DFT results

KSbS2 (P-3m1); PBEsol; energy of formation -0.70 eV/atom
HfHgLaP3 (P21/m); r²SCAN+D3(BJ); energy of formation -0.98 eV/atom
Zn3Mg3S2Se2Te2 (P1); AM05 (remark: doubtful: it includes the strain energy of another functional's geometry); energy of formation -0.81 eV/atom
V3WC4 (Pmm2); r2SCAN; energy of formation -0.17 eV/atom
Co3Au4 (I4/mmm); SevenNet-l3i5 (machine-learned potential); energy of formation 0.18 eV/atom
Sc5BN6 (P2/m); r2SCAN; energy of formation -1.48 eV/atom
Ge4SnSi2C (Pm); r²SCAN+SOC; energy of formation 0.40 eV/atom
Pd7Y (Fm-3m); LDA; energy of formation -0.45 eV/atom
CuZnCaGe2 (I-4m2); LAK; energy of formation -0.33 eV/atom
TaBiSnBaO6 (Cm); SevenNet-0 (machine-learned potential); energy of formation -2.19 eV/atom
PbCuTi2 (P4/mmm); HSE06; energy of formation -0.04 eV/atom
SnZnCdO4 (Imma); optB88-vdW (remark: doubtful: it includes the strain energy of another functional's geometry); energy of formation -1.66 eV/atom
TiZr2HfN4 (Pmm2); SevenNet-l3i5 (machine-learned potential); energy of formation -1.66 eV/atom
ZrSi2Ge3 (P3m1); MS-B86bl (remark: doubtful: the cell isn't fully relaxed); energy of formation 0.22 eV/atom
Ga3InPAs3 (P3m1); PBEsol; energy of formation -0.26 eV/atom
GaHg2AgSe4 (I-42m); PET-OMAD-S (machine-learned potential); energy of formation -0.30 eV/atom
Mg6ZrS8 (Fm-3m); PBEsol; energy of formation -1.49 eV/atom
NbWC2 (R3m); PBEsol+SOC (remark: doubtful: it includes the strain energy of another functional's geometry); energy of formation -0.24 eV/atom
Ag2NiLa3 (P4/mmm); HSE06; energy of formation -0.24 eV/atom
Sr2Zn2In2GaSn3 (C2); r²SCAN+rVV10; energy of formation -0.38 eV/atom
Ag2Ti2C (R-3m); PBEsol; energy of formation -0.44 eV/atom
NiGa2O4 (P-3m1); HSE06 (remark: doubtful: it includes the strain energy of another functional's geometry); energy of formation -1.73 eV/atom
In2Ga3AsBi4 (R3m); TPSS (remark: doubtful: it includes the strain energy of another functional's geometry); energy of formation 0.03 eV/atom
Ir3Ni (R-3m); MACE-MPA-0 (machine-learned potential); energy of formation 0.03 eV/atom
sodium aluminium hydride (Cmcm); MS1; energy of formation -0.25 eV/atom; vs measured: NaAlH4 (I41/a): formation enthalpy = -27 kcal/mol (298 K)
Hf2Zr2GeSi (C2); SG4; energy of formation -0.84 eV/atom
PdHf2Mg2 (I4/mmm); HSE06; energy of formation -0.15 eV/atom
TaHf3P (Pm-3m); WC; energy of formation 0.01 eV/atom
Ag4SrBa3Se6 (Cm); r²SCAN+D3(BJ)-ATM (remark: doubtful: it includes the strain energy of another functional's geometry); energy of formation -1.41 eV/atom
Cu5Ag3 (Cmmm); vdW-DF-cx (remark: doubtful: it includes the strain energy of another functional's geometry); energy of formation 0.09 eV/atom
SnMg3SrN4 (Cm); PET-OMat-S (machine-learned potential); energy of formation -0.62 eV/atom
Ir2BaSb2 (I4/mmm); MS2; energy of formation -0.48 eV/atom